Calculated properties

Crystal & Space group & Case & Method & Remark & Result & experimental value \\
\hline
Ac$_{2}$NOBr & I-4m2 & - & r2SCAN & - & lattice constant a 4.276 Å; lattice constant c 13.83 Å; density 7.410 g/cm³; mean distance to the nearest neighbour 2.713 Å; mean distance from Br to its 22 nearest neighbours 4.052 Å & - \\
Sc$_{2}$O$_{2}$Te & P-3m1 & - & r2SCAN & - & density of states within about 0.2 eV of the Fermi level 0.051 states/eV per atom; shear modulus (Hill average) 66.38 GPa; Young's modulus (Hill average) 167.8 GPa; elastic constant C11 190.2 GPa; elastic constant C12 75.88 GPa; elastic constant C13 78.92 GPa & - \\
D03-ordered triiron aluminide & - & +3.6% biaxial strain in the (111) plane, other dimensions held & PBEsol & - & density of states within about 0.2 eV of the Fermi level 0.972 states/eV per atom; mean Fermi velocity 2.383 10⁵ m/s; spin polarisation near the Fermi level -50.80 %; largest spin moment on one atom 2.445 μB; energy relative to the unstrained cell 40.22 meV/atom; mean in-plane stress, positive in tension 14.49 GPa & unstrained Fe3Al (D03, Fm-3m): ordered moment = 2.14 μB (for Fe, the other Fe site, not Fe1) \\
ScNbO$_{4}$ (scandium orthoniobate) & C2/m & - & r2SCAN+D3(BJ)-ATM & - & formation energy -3.35 eV per atom & - \\
Cs2RbTlCl4 & I4/mmm & -2% uniaxial strain along [001] & PBEsol+D3(BJ) & - & computed smallest direct gap 3.819 eV & - \\
Cd$_{2}$KCsAs$_{2}$ & P4mm & - & PBEsol & - & lowest optical phonon at the zone centre (negative if imaginary) 53.70 cm⁻¹; mean lattice thermal conductivity at 300 K 1.568 W/(m K); lattice thermal conductivity across the c axis at 300 K 2.065 W/(m K); lattice thermal conductivity along the c axis at 300 K 0.575 W/(m K); mean lattice thermal conductivity at 300 K with a single isotope of each element 1.572 W/(m K) & - \\
SnCdAg$_{2}$Br$_{6}$ & R3 & on the lattice of Na2CdSnBr6 & r2SCAN & - & computed smallest direct gap 2.696 eV & - \\
AuPt$_{2}$Y$_{2}$Ca & I4mm & - & revTPSS & doubtful: it includes the strain energy of another functional's geometry & formation energy -0.92 eV per atom & - \\
Sr2CoAuO & P4/mmm & - & r2SCAN & - & volume 20.6 Å³ per atom & - \\
CuBaAs & P-6m2 & - & AM05 & - & lowest optical phonon at the zone centre (negative if imaginary) 105.2 cm⁻¹ & - \\
MoNi2Al & P4/mmm & - & HSE06 & - & formation energy -0.27 eV per atom & - \\
IrWGe & F-43m & - & PBEsol+SOC & - & volume 17.1 Å³ per atom & - \\